Calculated properties

Within RPBE//r2SCAN+rVV10, the reaction Si2Cl6 → SiCl3* + SiCl3* (dissociative adsorption; SiCl3 = trichlorosilyl) on bare MgO(100) (1.41 nm² cell) (remark: not checked against measurements) is found to have a reaction energy with the separated reactants as the zero of energy, to the product of 0.32 eV. Al(CH3)2(a) → Al(CH3)(a) + CH3(a) at the Al-terminated Ni2Al3(10-11) surface was studied in rev-vdW-DF2 (remark: this method puts whole depositions too far uphill), where its reaction energy relative to isolated adsorbed species, without coadsorbate interactions equals -0.64 eV. Within r2SCAN+rVV10//rev-vdW-DF2, the reaction CH2CHCHCH* → CH2CHCCH* + H* on Ir(100) (remark: not checked against measurements) is found to have a reaction energy relative to isolated adsorbed species, without coadsorbate interactions of -0.43 eV. the reaction H2O* + Cl* → HCl* + OH* on Rh(211) precovered with 5.6 Cl per nm² (1.07 nm² cell) was studied in RPBE//rev-vdW-DF2 (remark: not checked against measurements), where its reaction energy relative to isolated adsorbed species, without coadsorbate interactions equals 0.87 eV.